DFT results

1. rhombohedral ordered Si0.5Ge0.5 (R-3m, #166), point defect Mg_Ge, 1 in 14: MACE-MPA-0 (machine-learned potential) energy of substitution 0.97 eV
2. cubic CGe3Si4 (P-43m, #215), point defect P_Ge, 1 in 12: PBE+D3(BJ) (remark: doubtful: it includes the strain energy of another functional's geometry) energy of substitution -0.38 eV
3. trigonal C2SiTa (P3m1, #156), point defect Nb_Ta, 1 in 9: PET-OMat-S (machine-learned potential) energy of substitution 0.25 eV
4. monoclinic Si4TaTi (C2, #5), point defect Mo_Ti, 1 in 5: LDA (remark: doubtful: it includes the strain energy of another functional's geometry) energy of substitution 1.46 eV
5. trigonal CdTe3Zn2 (P3m1, #156), point defect Au_Zn (site 1 of 2), 1 in 8: PET-OMat-S (machine-learned potential) energy of substitution 1.07 eV
6. ThCr2Si2-type As2BaRh2 (I4/mmm, #139), point defect P_As, 1 in 10: LAK (remark: doubtful: it includes the strain energy of another functional's geometry) energy of substitution -0.36 eV
7. cubic ordered MgSe0.75S0.25 (Pm-3m, #221), point defect Sb_S, 1 in 4: MACE-MPA-0 (machine-learned potential) energy of substitution 2.94 eV
8. tetragonal CHf (I4/mmm, #139), point defect O_C, under +1% of biaxial strain in the (001) plane, 1 in 16: SevenNet-0 (machine-learned potential) energy of substitution -3.89 eV